compound; symmetry; case; theory; result
W6C5; C2/m; -; PBEsol; "cell length a 5.264 Å; lattice constant b 9.119 Å; lattice parameter c 5.242 Å; crystal density 16.28 g/cm³; mean NN distance 2.140 Å; interaxial angle β in the conventional cell 109.4 °"
Sb2SeTe2; R-3m, rhombohedral; -; PBE+D3(BJ); "cell length a 4.190 Å; lattice parameter c 58.38 Å; crystal density 6.483 g/cm³; mean NN distance 2.957 Å; average spacing between adjacent layers 9.730 Å"
ordered Sn0.25Si0.25Ge0.5; R3m, rhombohedral; -; PBE; "cell length a 4.177 Å; lattice parameter c 20.50 Å; crystal density 4.697 g/cm³; mean NN distance 2.491 Å; mean interatomic distance between germanium and its 4 nearest neighbouring atoms 2.562 Å"
In3As2Sb; P1, triclinic; -; PBEsol; "cell length a 4.402 Å; lattice constant b 7.656 Å; lattice parameter c 11.65 Å"
In6PAs4Sb; R3, rhombohedral; Si at the As position (site 2 of 2), on 1 of 8 sublattice sites; PBE; "cell length a 7.553 Å; average nearest-neighbor distance at the 4-coordinate dopant site 2.595 Å; relative variation of the volume per atom -0.568 %"
Hg6SSe2Te3; P3m1, trigonal; -; r²SCAN; "cell length a 4.488 Å; lattice parameter c 21.99 Å"
Fe2RhCo; Cmcm, orthorhombic; -; PBE; "cell length a 5.863 Å; lattice constant b 8.310 Å; lattice parameter c 4.126 Å; crystal density 9.037 g/cm³; mean NN distance 2.497 Å; shortest interatomic distance d_min 2.487 Å"
C15 MgZn2; Fd-3m; Ag substituting for Zn, 1 in 16; PBE; "cell length a 7.403 Å; average nearest-neighbor distance at the 6-coordinate dopant site 2.670 Å; relative variation of the volume per atom 0.757 %"
B2AsSb; R3m, rhombohedral; -; PBE; "cell length a 3.577 Å; lattice parameter c 17.55 Å; crystal density 5.591 g/cm³; mean NN distance 2.134 Å; shortest interatomic distance d_min 2.072 Å"
BaCeO2F2; R3m, rhombohedral; -; PBE; "cell length a 4.097 Å; lattice parameter c 20.81 Å; crystal density 5.722 g/cm³; mean NN distance 2.353 Å; shortest interatomic distance d_min 2.063 Å"
Li2MnN2; P-3m1, trigonal; O at the N position, on 1 of 18 sublattice sites; PBEsol; "cell length a 2.981 Å; lattice parameter c 5.322 Å; average nearest-neighbor distance at the 6-coordinate dopant site 2.002 Å; relative variation of the volume per atom -0.294 %"
ordered GaP0.5As0.5; Pmn21, orthorhombic; -; PBE; "cell length a 3.965 Å; lattice constant b 6.868 Å; lattice parameter c 6.528 Å; crystal density 4.583 g/cm³; mean NN distance 2.408 Å; shortest interatomic distance d_min 2.383 Å"